First-principles data

Within G0W0@r²SCAN, Al4CO4 (space group Cmc21) is found to have a theoretical least direct gap by G0W0 with spin-orbit coupling of 6.39 eV and a theoretical excess of the least direct gap over the band gap by G0W0 with spin-orbit coupling of 0.14 eV.
KTlSiSe3 (space group No. 12) was studied in G0W0@r²SCAN (with r²SCAN's spin-orbit coupling added), where its theoretical least direct gap by G0W0 with spin-orbit coupling equals 3.39 eV and its theoretical excess of the least direct gap over the band gap by G0W0 with spin-orbit coupling equals 0.31 eV.
Within G0W0@r²SCAN (with r²SCAN's spin-orbit coupling added), Sr2Ti3O8 (space group Cmmm) is found to have a theoretical least direct gap by G0W0 with spin-orbit coupling of 3.50 eV and a theoretical excess of the least direct gap over the band gap by G0W0 with spin-orbit coupling of 0.30 eV.
Within G0W0@r²SCAN (with r²SCAN's spin-orbit coupling added), Mg4HgS5 (space group R-3m) is found to have a theoretical least direct gap by G0W0 with spin-orbit coupling of 2.58 eV and a theoretical excess of the least direct gap over the band gap by G0W0 with spin-orbit coupling of 0.50 eV.
Within G0W0@r²SCAN (with r²SCAN's spin-orbit coupling added), HgCdSeS (space group No. 160) is found to have a theoretical least direct gap by G0W0 with spin-orbit coupling of 0.59 eV and a theoretical excess of the least direct gap over the band gap by G0W0 with spin-orbit coupling of 0.00 eV.
TlScS2 (space group No. 194) was studied in G0W0@r²SCAN (with r²SCAN's spin-orbit coupling added), where its theoretical least direct gap by G0W0 with spin-orbit coupling equals 3.07 eV and its theoretical excess of the least direct gap over the band gap by G0W0 with spin-orbit coupling equals 1.45 eV.
Sn2GeSi (space group I-42d) was studied in G0W0@r²SCAN (with r²SCAN's spin-orbit coupling added), where its theoretical least direct gap by G0W0 with spin-orbit coupling equals 0.39 eV and its theoretical excess of the least direct gap over the band gap by G0W0 with spin-orbit coupling equals 0.00 eV.
Within G0W0@r²SCAN (with r²SCAN's spin-orbit coupling added), Y6WO12 (space group No. 148) is found to have a theoretical least direct gap by G0W0 with spin-orbit coupling of 5.13 eV and a theoretical excess of the least direct gap over the band gap by G0W0 with spin-orbit coupling of 0.05 eV.
BaSn3O4 (space group No. 190) was studied in G0W0@r²SCAN (with r²SCAN's spin-orbit coupling added), where its theoretical least direct gap by G0W0 with spin-orbit coupling equals 3.10 eV and its theoretical excess of the least direct gap over the band gap by G0W0 with spin-orbit coupling equals 0.00 eV.
CaY2S4 (space group No. 62) was studied in G0W0@r²SCAN (with r²SCAN's spin-orbit coupling added), where its theoretical least direct gap by G0W0 with spin-orbit coupling equals 3.07 eV and its theoretical excess of the least direct gap over the band gap by G0W0 with spin-orbit coupling equals 0.00 eV.
Within G0W0@r²SCAN (with r²SCAN's spin-orbit coupling added), AlSb is found to have a theoretical least direct gap by G0W0 with spin-orbit coupling of 2.23 eV and a theoretical excess of the least direct gap over the band gap by G0W0 with spin-orbit coupling of 0.41 eV.
Ga2AlN3 (space group No. 36) was studied in G0W0@r²SCAN (with r²SCAN's spin-orbit coupling added), where its theoretical least direct gap by G0W0 with spin-orbit coupling equals 4.39 eV and its theoretical excess of the least direct gap over the band gap by G0W0 with spin-orbit coupling equals 0.00 eV.
TiGeO4 (space group No. 65) was studied in G0W0@r²SCAN (with r²SCAN's spin-orbit coupling added), where its theoretical least direct gap by G0W0 with spin-orbit coupling equals 3.19 eV and its theoretical excess of the least direct gap over the band gap by G0W0 with spin-orbit coupling equals 0.00 eV.
Within G0W0@r²SCAN (with r²SCAN's spin-orbit coupling added), Ga2Te3 (space group Cc) is found to have a theoretical least direct gap by G0W0 with spin-orbit coupling of 1.61 eV and a theoretical excess of the least direct gap over the band gap by G0W0 with spin-orbit coupling of 0.17 eV.
Within G0W0@r²SCAN (with r²SCAN's spin-orbit coupling added), Zn2Si2As3P (space group No. 5) is found to have a theoretical least direct gap by G0W0 with spin-orbit coupling of 1.90 eV and a theoretical excess of the least direct gap over the band gap by G0W0 with spin-orbit coupling of 0.00 eV.
Sr2Nb2O7 (space group Cmc21) was studied in G0W0@r²SCAN (with r²SCAN's spin-orbit coupling added), where its theoretical least direct gap by G0W0 with spin-orbit coupling equals 4.84 eV and its theoretical excess of the least direct gap over the band gap by G0W0 with spin-orbit coupling equals 0.22 eV.